DFT results

crystal  system  functional  remark  result
amorphous In-Zn oxide (In:Zn = 1:1)  O atom (bonded to 2 In and 1 Zn at 1.90 to 2.09 Å), defect-free, quenched sample 6  HSE06 on r2SCAN geometries  such values missed their lab check; a learned potential made the glass  quadrupole coupling C_Q of ¹⁷O 5.26 MHz
amorphous In-Zn oxide (In:Zn = 2:1)  O atom (bonded to 2 In and 1 Zn; 2.82 Å from the defect) at an O vacancy with one H 3.7 Å away (charge -1; as H on metal; the missing O was bonded to 1 In and 2 Zn; the metals nearest to the vacant site are Zn at 1.7 Å, In at 1.8 Å, Zn at 1.8 Å, Zn at 3.0 Å and In at 3.4 Å)  HSE06 on r2SCAN geometries  such values missed their lab check; a learned potential made the glass; it may ionize in a larger cell; metals trap two of the electrons, and in HSE06 such forms are almost never as stable as charge +1  quadrupole coupling C_Q of ¹⁷O 5.46 MHz
amorphous indium zinc oxide with an atomic In:Zn ratio of 5:1  O atom (bonded to 3 In and 1 Zn; 3.11 Å from the defect) at an O vacancy (charge 0; the missing O was bonded to 3 In; nearest metals In at 1.6 Å, In at 1.9 Å, In at 2.1 Å, In at 3.6 Å and In at 3.6 Å)  HSE06 on r2SCAN geometries  such values missed their lab check; a learned potential made the glass; the sign means little, as η is near 1  quadrupole coupling C_Q of ¹⁷O 2.74 MHz
amorphous multicomponent oxide with In, Ga and Zn cations in a mole ratio of 2:1:2  O atom (bonded to 2 In and 2 Zn at 1.96 to 2.20 Å), defect-free, quenched sample 5  DFT-r2SCAN  such values missed their lab check; a learned potential made the glass  quadrupole coupling C_Q of ¹⁷O -2.33 MHz; field-gradient asymmetry η 0.41